HfFe6Ge6 in P6/mmm, transition: Néel by r2SCAN linear response → T_N^MFA (linear response) 2250 K, θCW (linear response) 1961 K
GdVO4 in I41/amd, transition: Néel by r2SCAN+U linear response → T_N^MFA (linear response) 2.0 K, θCW (linear response) -2 K, energy width of the spin-wave dispersion from a linear-response (LR) calculation 0.000 meV, linear-response magnon speed 0.10 km s⁻¹